{"compound": "a free-standing (111) film of 4 cation layers cut from brookite (Pbca) TiO2", "system": "indexed on a 9.2 × 5.4 × 5.1 Å cell, with 4 HF taken up on each face per 74 Å² cell", "method": "r2SCAN+rVV10", "remark": "not checked against measurements; these methods wrongly put other TiO2 phases below rutile", "formation energy from bulk rutile (P42/mnm) and free HF molecules at 0 K [meV per cation]": -91.4, "bulk transformation energy from rutile (P42/mnm) to the polymorph from which the slab was cut [meV per cation]": -15.8}